{"compound": "In₂Rh₄Ba₃", "space_group": "C2/m, monoclinic", "method": "r2SCAN meta-GGA", "Ba-5d N(E_F) per eV per Ba atom": 0.26, "Rh-4d N(E_F) per eV per Rh atom": 0.65, "In-5s N(E_F) per eV per In atom": 0.032, "In-5p N(E_F) per eV per In atom": 0.44}
{"compound": "Co3Ge2Si", "space_group": "P1", "method": "r2SCAN meta-GGA", "Co-3d N(E_F) per eV per Co atom": 0.34, "Ge-4s N(E_F) per eV per Ge atom": 0.008, "Ge-4p N(E_F) per eV per Ge atom": 0.043, "Si-3p N(E_F) per eV per Si atom": 0.042}
{"compound": "Zn₈MgY₃", "space_group": "R3m, rhombohedral", "method": "r2SCAN meta-GGA", "Y-4d N(E_F) per eV per Y atom": 0.88, "Zn-3d N(E_F) per eV per Zn atom": 0.009}
{"compound": "Ga₂Sc₈Si", "space_group": "C2/m, monoclinic", "method": "r2SCAN meta-GGA", "Sc-3d N(E_F) per eV per Sc atom": 0.76, "Ga-4s N(E_F) per eV per Ga atom": 0.009, "Ga-4p N(E_F) per eV per Ga atom": 0.14, "Si-3p N(E_F) per eV per Si atom": 0.12}
{"compound": "Pt₉Nb₂Sc", "space_group": "P4/mmm, tetragonal", "method": "r2SCAN meta-GGA", "Sc-3d N(E_F) per eV per Sc atom": 0.17, "Nb-4d N(E_F) per eV per Nb atom": 2.13, "Pt-5d N(E_F) per eV per Pt atom": 0.27}
{"compound": "Ir₃Zr", "space_group": "P6₃/mmc, hexagonal", "method": "r2SCAN meta-GGA", "Zr-4d N(E_F) per eV per Zr atom": 0.65, "Ir-5d N(E_F) per eV per Ir atom": 0.46}
{"compound": "CuPd₃Sb₈", "space_group": "R3̄, rhombohedral", "method": "r2SCAN meta-GGA", "Pd-4d N(E_F) per eV per Pd atom": 0.16, "Cu-3d N(E_F) per eV per Cu atom": 0.15, "Sb-5s N(E_F) per eV per Sb atom": 0.047, "Sb-5p N(E_F) per eV per Sb atom": 0.36}
{"compound": "IrRh₄Fe₃", "space_group": "Pmma, orthorhombic", "method": "r2SCAN meta-GGA", "Fe-3d N(E_F) per eV per Fe atom": 0.60, "Rh-4d N(E_F) per eV per Rh atom": 0.60, "Ir-5d N(E_F) per eV per Ir atom": 0.92}
{"compound": "Pd₃AgSe₆", "space_group": "P2₁/m, monoclinic", "method": "r2SCAN meta-GGA", "Ag-4d N(E_F) per eV per Ag atom": 0.071, "Pd-4d N(E_F) per eV per Pd atom": 0.22, "Se-4p N(E_F) per eV per Se atom": 0.26}
{"compound": "Zn₂Co₄Mn₂C", "space_group": "I4/mmm, tetragonal", "method": "r2SCAN meta-GGA", "Mn-3d N(E_F) per eV per Mn atom": 0.28, "Co-3d N(E_F) per eV per Co atom": 0.80, "Zn-3d N(E_F) per eV per Zn atom": 0.019, "C-2p N(E_F) per eV per C atom": 0.23}
{"compound": "Eu3InP3", "space_group": "Pnma", "method": "r2SCAN+rVV10", "Eu-5d N(E_F) per eV per Eu atom": 0.069, "Eu-4f N(E_F) per eV per Eu atom": 0.40, "In-5s N(E_F) per eV per In atom": 0.008, "In-5p N(E_F) per eV per In atom": 0.020, "P-3p N(E_F) per eV per P atom": 0.038}
{"compound": "ZnCo₂Nb", "space_group": "Fm3̄m, cubic", "method": "r2SCAN meta-GGA", "Nb-4d N(E_F) per eV per Nb atom": 0.37, "Co-3d N(E_F) per eV per Co atom": 0.29, "Zn-3d N(E_F) per eV per Zn atom": 0.011}
{"compound": "Ga₂Pt₇Ca₃", "space_group": "R3̄m, rhombohedral", "method": "r2SCAN meta-GGA", "Ca-3d N(E_F) per eV per Ca atom": 0.20, "Pt-5d N(E_F) per eV per Pt atom": 0.25, "Ga-4s N(E_F) per eV per Ga atom": 0.041, "Ga-4p N(E_F) per eV per Ga atom": 0.39}
{"compound": "Zn₂Au₄Ag₃", "space_group": "C2/m, monoclinic", "method": "r2SCAN meta-GGA", "Ag-4d N(E_F) per eV per Ag atom": 0.040, "Au-5d N(E_F) per eV per Au atom": 0.058, "Zn-3d N(E_F) per eV per Zn atom": 0.005}
{"compound": "SnIn₂Pt₉", "space_group": "P4/mmm, tetragonal", "method": "r2SCAN meta-GGA", "Pt-5d N(E_F) per eV per Pt atom": 0.76, "In-5s N(E_F) per eV per In atom": 0.14, "In-5p N(E_F) per eV per In atom": 0.088, "Sn-5s N(E_F) per eV per Sn atom": 0.041, "Sn-5p N(E_F) per eV per Sn atom": 0.10}
{"compound": "Tl₄Hg₃S₂", "space_group": "C2/m, monoclinic", "method": "r2SCAN+rVV10", "Hg-5d N(E_F) per eV per Hg atom": 0.002, "Tl-6s N(E_F) per eV per Tl atom": 0.031, "Tl-6p N(E_F) per eV per Tl atom": 0.12, "S-3p N(E_F) per eV per S atom": 0.089}
{"compound": "ZnPt₃Ni₂", "space_group": "P4/mmm, tetragonal", "method": "r2SCAN meta-GGA", "Ni-3d N(E_F) per eV per Ni atom": 1.28, "Pt-5d N(E_F) per eV per Pt atom": 0.44, "Zn-3d N(E_F) per eV per Zn atom": 0.012}
{"compound": "Cu₄Mg₈Ca", "space_group": "I4/mmm, tetragonal", "method": "r2SCAN meta-GGA", "Ca-3d N(E_F) per eV per Ca atom": 0.87, "Cu-3d N(E_F) per eV per Cu atom": 0.072}
{"compound": "CuCo₃Y₃", "space_group": "Cmcm, orthorhombic", "method": "r2SCAN meta-GGA", "Y-4d N(E_F) per eV per Y atom": 0.30, "Co-3d N(E_F) per eV per Co atom": 0.28, "Cu-3d N(E_F) per eV per Cu atom": 0.056}
{"compound": "Sn₂Ag₃Sr₂", "space_group": "C2/m, monoclinic", "method": "r2SCAN meta-GGA", "Sr-4d N(E_F) per eV per Sr atom": 0.27, "Ag-4d N(E_F) per eV per Ag atom": 0.030, "Sn-5s N(E_F) per eV per Sn atom": 0.022, "Sn-5p N(E_F) per eV per Sn atom": 0.36}
{"compound": "InZnAg₂Ca₄", "space_group": "R3̄m, rhombohedral", "method": "r2SCAN meta-GGA", "Ca-3d N(E_F) per eV per Ca atom": 0.48, "Ag-4d N(E_F) per eV per Ag atom": 0.037, "Zn-3d N(E_F) per eV per Zn atom": 0.003, "In-5s N(E_F) per eV per In atom": 0.028, "In-5p N(E_F) per eV per In atom": 0.46}
{"compound": "La3Co4Zn2", "space_group": "C2/m", "method": "r2SCAN meta-GGA", "La-5d N(E_F) per eV per La atom": 0.76, "La-4f N(E_F) per eV per La atom": 0.084, "Co-3d N(E_F) per eV per Co atom": 0.54, "Zn-3d N(E_F) per eV per Zn atom": 0.011}
{"compound": "Pt₃Pd₄Cr", "space_group": "Immm, orthorhombic", "method": "r2SCAN meta-GGA", "Cr-3d N(E_F) per eV per Cr atom": 1.47, "Pd-4d N(E_F) per eV per Pd atom": 1.31, "Pt-5d N(E_F) per eV per Pt atom": 1.30}
{"compound": "LaNiSi2", "space_group": "Cmcm", "method": "r2SCAN meta-GGA", "La-5d N(E_F) per eV per La atom": 0.50, "La-4f N(E_F) per eV per La atom": 0.083, "Ni-3d N(E_F) per eV per Ni atom": 0.40, "Si-3p N(E_F) per eV per Si atom": 0.24}